Calculated properties

We ran DFT-HSE06 on CaH$_{4}$P$_{2}$O$_{8}$ (space group P$\bar{1}$) and found that its theoretical bandgap energy is 7.02 eV.
When LiTaAs$_{2}$O$_{6}$ (space group C2) is calculated with DFT-HSE06, the theoretical bandgap energy is 5.12 eV.
We ran r²SCAN+rVV10 on CrPHS (space group R3m) and found that its theoretical bandgap energy is 0.79 eV.
When Ba$_{2}$Sc$_{2}$O$_{5}$ (space group Pbam) is calculated with GW (G0W0@r²SCAN), the theoretical bandgap energy is 4.59 eV.
When Eu$_{3}$Ti$_{2}$O$_{5}$ (space group Immm) is calculated with DFT-HSE06, the theoretical bandgap energy is 0.00 eV.
We ran DFT-HSE06 on Fr$_{2}$LiMoI$_{6}$ (space group Fm$\bar{3}$m) and found that its theoretical bandgap energy is 2.43 eV.
When HgTl2Pb2 (space group I4/mmm) is calculated with DFT-r2SCAN, the theoretical bandgap energy is 0.00 eV.
We ran DFT-HSE06 on Sr$_{6}$Ag$_{2}$S (space group P2$_{1}$/c) and found that its theoretical bandgap energy is 0.00 eV.
We ran DFT-r2SCAN on ordered Pt$_{3}$In$_{0.5}$Ga$_{0.5}$ (space group P4/mmm) and found that its theoretical bandgap energy is 0.00 eV.
We ran DFT-HSE06 on C20H16N6O8S2 (space group P-1) and found that its theoretical bandgap energy is 2.25 eV.
When Mg$_{2}$ZrNbN$_{4}$ (space group P2/m) is calculated with DFT-r2SCAN, the theoretical bandgap energy is 0.00 eV.
We ran r²SCAN+U+rVV10 on RbTiVBr$_{6}$ (space group C2/c) and found that its theoretical bandgap energy is 1.24 eV.
When Cs$_{2}$Ca(TeO$_{3}$)$_{2}$ (space group R$\bar{3}$m) is calculated with DFT-HSE06, the theoretical bandgap energy is 4.95 eV.
When CuGa$_{2}$(SeO$_{3}$)$_{4}$ (space group P2$_{1}$/c) is calculated with DFT-HSE06, the theoretical bandgap energy is 4.00 eV.
We ran DFT-HSE06 on Sb3Te2S (space group P-3m1) and found that its theoretical bandgap energy is 0.00 eV.
We ran DFT-HSE06 on FeGeOS (space group Pca2$_{1}$) and found that its theoretical bandgap energy is 2.15 eV.